Computed values

[AM05] Ti6Bi2P (space group P-62m), (10-10) surface, 12.5 Å film: average DOS within approximately ±0.2 eV of the Fermi level = 0.939 states/eV per atom
[DFT-PBEsol] PtMg2SrSi (space group I4mm), (100) facet, 4.4 Å film (remark: doubtful): average DOS within approximately ±0.2 eV of the Fermi level = 0.464 states/eV per atom